Calculated properties

formula	space group	case	method	remark	result
Li₂MgGeTe₄	I4̄, No. 82	(001) in-plane biaxial strain of +1%	PBEsol	without LO-TO splitting	top zone-centre optical mode 340 cm⁻¹
Y3ScS4	Pm-3m	-	PET-OMAD-S (machine-learned potential)	-	GH 43.52 GPa; Hill-averaged Young's modulus 114.2 GPa; largest normal-mode wavenumber at the simulation cell's Brillouin-zone center 321.3 cm⁻¹; alloy formation enthalpy from the Fm3̄m parent compounds YS and ScS 26.21 meV per atom; Voigt-Reuss-Hill Poisson ratio ν_VRH 0.311; polycrystalline longitudinal elastic wave velocity vl 5.845 km/s